Calculated properties

- α-Al2O3 (R-3c, rhombohedral), cobalt-on-aluminum substitution, charge +1, spin 1/2, about C3 symmetry, nucleus: O with 4 Al at 1.84 to 1.98 Å, 3.52 Å from the atom with the most spin, mean of 3 alike: r²SCAN on HSE06 geometries (remark: in a test radical the isotropic part was over 25% off the all-electron value) ¹⁷O A_iso -0.96 MHz, ¹⁷O anisotropic HFCC A_aniso (A∥ = A_iso + 2A_aniso) -0.80 MHz
- monoclinic ZrO2 (P21/c), Cl on O's site next to Si on Zr's site, charge 0, spin 1/2, on the O site with 3 Zr at a mean 2.09 Å, about C1 symmetry, nucleus: O with 4 Zr at 2.14 to 2.30 Å, 3.83 Å from the atom with the most spin: HSE06 (remark: this charge is never the stable one) ¹⁷O A_iso -0.86 MHz, ¹⁷O anisotropic HFCC A_aniso (A∥ = A_iso + 2A_aniso) -3.07 MHz, ¹⁷O NQCC -0.65 MHz, nuclear quadrupole coupling asymmetry η 0.29, ∫(ρ↑ − ρ↓) dV over the atom's Voronoi cell 0.031 electrons, PAW-sphere p spin population of the atom 0.010 electrons
- HfO2 (Pca21), La on Hf's site, charge +2, spin 3/2, about C1 symmetry, nucleus: O with 1 O at 2.08 Å, 2 Hf at 2.09 to 2.11 Å and 1 La at 2.31 Å, 5.19 Å from the atom with the most spin: PBEsol on HSE06 geometries (remark: a lower, rearranged state exists; the ground state is unsure; the defect's images may have set the spin's place; the electron may be partly the host's own) ¹⁷O A_iso -12.3 MHz, ¹⁷O anisotropic HFCC A_aniso (A∥ = A_iso + 2A_aniso) -23.1 MHz, ¹⁷O NQCC -6.61 MHz, ∫(ρ↑ − ρ↓) dV over the atom's Voronoi cell 0.436 electrons
- monoclinic Ga2O3, indium-on-gallium substitution complexed with a magnesium-on-gallium substitution, charge 0, spin 1/2, on the Ga site with 6 O at a mean 2.00 Å and the Ga site with 6 O at a mean 2.00 Å, about C1 symmetry, nucleus: O with 2 Ga at 1.91 to 2.09 Å and 1 Mg at 2.13 Å, with the most spin: DD-PBE0 on HSE06 geometries ¹⁷O A_iso -53.7 MHz, ¹⁷O anisotropic HFCC A_aniso (A∥ = A_iso + 2A_aniso) -131 MHz, ¹⁷O NQCC -14.3 MHz, ∫(ρ↑ − ρ↓) dV over the atom's Voronoi cell 0.885 electrons
- ordered Hf0.5Zr0.5O2 (Pc, monoclinic), lanthanum-on-hafnium substitution complexed with a tantalum-on-hafnium substitution, polar orthorhombic phase, Hf and Zr in alternate (001) planes, charge +1, spin 1/2, about C1 symmetry, nucleus: O with 1 O at 2.08 Å, 2 Hf at 2.21 to 2.25 Å and 2 Zr at 2.22 to 2.33 Å, 2.08 Å from the atom with the most spin: HSE06 (remark: a lower, rearranged state exists) ¹⁷O A_iso -70.5 MHz, ¹⁷O anisotropic HFCC A_aniso (A∥ = A_iso + 2A_aniso) -66.1 MHz, ¹⁷O NQCC -6.34 MHz, nuclear quadrupole coupling asymmetry η 0.26, ∫(ρ↑ − ρ↓) dV over the atom's Voronoi cell 0.403 electrons, s-projected spin magnetization within the atom's PAW sphere 0.011 electrons
- periclase (MgO), zinc-on-magnesium substitution, charge +1, spin 1/2, about D2h symmetry, nucleus: O with 6 Mg at 2.08 to 2.12 Å, 3.0 Å from the atom with the most spin, mean of 4 alike: PBEsol on HSE06 geometries (remark: not a gapped ground state in this method) ¹⁷O A_iso -0.42 MHz, ¹⁷O anisotropic HFCC A_aniso (A∥ = A_iso + 2A_aniso) -1.97 MHz, ¹⁷O NQCC -0.31 MHz, ∫(ρ↑ − ρ↓) dV over the atom's Voronoi cell 0.014 electrons
- anatase (TiO2), yttrium-on-titanium substitution complexed with a hydrogen interstitial defect, charge +1, spin 1/2, about Cs symmetry, nucleus: O with 3 Ti at 1.92 to 2.00 Å, 2.67 Å from the atom with the most spin, mean of 2 alike: r²SCAN on HSE06 geometries (remark: a lower, rearranged state exists; in a test radical the isotropic part was over 25% off the all-electron value) ¹⁷O A_iso -12.0 MHz, ¹⁷O anisotropic HFCC A_aniso (A∥ = A_iso + 2A_aniso) -7.89 MHz